DFT results

Task: estimate the TM result for the (11-20) facet of KTaO3 (potassium tantalate) [R-3] (slab thickness = 5.4 Å) (remark: doubtful: it includes the strain energy of another functional's geometry).
Answer: specific surface energy 0.6 J/m²

Q: What does r2SCAN+SOC give for BaPtZn [P-6m2]?
A: The heat of formation is -0.7 eV per atom.

Task: estimate the DFT-r2SCAN result for zinc replacing indium in Ba3Pd7In2 [C2/m] (1 in every 6 substituted).
Answer: electronic DOS in a window of about ±0.4 eV centered on the Fermi energy 0.400 states/eV per atom

Q: What does PET-OMat-S (machine-learned potential) give for a (100)-oriented CdHg4SSe4 surface [I-4m2] (slab thickness = 4.3 Å)?
A: The specific surface energy is 0.1 J/m².

Task: estimate the r2SCAN-L result for SrLa2P [R3m] (remark: doubtful: it includes the strain energy of another functional's geometry).
Answer: heat of formation -0.8 eV per atom

Q: What does vdW-DF-cx give for titanium replacing rhodium in CuRhSnSe4 [Imma] (1 in every 4 substituted) (remark: doubtful: the moment doesn't fit the electron count, so bands are partly filled on this k-mesh)?
A: The calculated HOMO-LUMO energy gap ΔEHL is 0.000 eV.

Q: What does DFT-HSE06 give for a (001)-oriented Ti3TaMo8 surface [Immm] (slab thickness = 14.3 Å)?
A: The calculated energy gap is 0.0 eV.

Task: estimate the rev-vdW-DF2 result for I substituting for S in Al4TeSe2S [P3m1] (1 in 4).
Answer: lattice constant a 3.841 Å, c 16.57 Å and ΔV/V (per-atom volumes) 2.665 %

Task: estimate the DFT-PBEsol result for the (010) surface of Sc2MnFeCGe2 [Cm] (3.7 Å film).
Answer: net magnetic moment μ 0.5 μB per atom

Task: estimate the DFT-r2SCAN result for a neutral nickel vacancy (site 2 of 5) in LaScNi10 [Pmmm] (24-atom supercell).
Answer: average outward relaxation of the first-neighbor shell around the defect 0.027 Å and maximum change in position of a host atom 0.049 Å

Task: estimate the DFT-PBEsol result for a (100)-oriented MnFeS3 surface [P21/m] (slab thickness = 11.1 Å).
Answer: ⟨dNN⟩ 2.201 Å, geometric slab thickness excluding atomic radii 10.37 Å and shortest interatomic contact 2.075 Å

Q: What does DFT (LDA) give for a (010)-oriented SrBiO2Br surface [P21/m] (slab thickness = 4.2 Å) (remark: doubtful: it includes the strain energy of another functional's geometry)?
A: The specific surface energy is 0.5 J/m².

Task: estimate the DFT-HSE06 result for the (10-10) surface of TiRuP [P-62m] (16.1 Å film).
Answer: electronic DOS in a window of about ±0.2 eV centered on the Fermi energy 0.439 states/eV per atom

Q: What does r2SCAN+SOC give for a neutral arsenic self-interstitial in Zr7As4 [P-1] (44-atom cell, Zr-rich growth conditions) (remark: doubtful: it includes the strain energy of another functional's geometry)?
A: The defect formation enthalpy ΔHf is 4.3 eV.

Task: estimate the DFT-PBEsol result for a (110) surface slab of MnFeAl2 (~8 Å thick, outermost Fe replaced by Cr).
Answer: calculated energy gap 0.0 eV

Task: estimate the DFT-r2SCAN result for Sb substituting for Si in Mn2AlSi [P4/mmm] (1 in 8) (remark: doubtful: it includes the strain energy of another functional's geometry).
Answer: substitution energy 2.8 eV